r²SCAN predicts that Zr6AlGe (Fm-3m) has a modulus of elasticity in shear of 53 GPa and a Young's modulus E of 136 GPa.
r²SCAN gives Pt2MnAl (I4/mmm) a modulus of elasticity in shear of 79 GPa and a Young's modulus E of 208 GPa.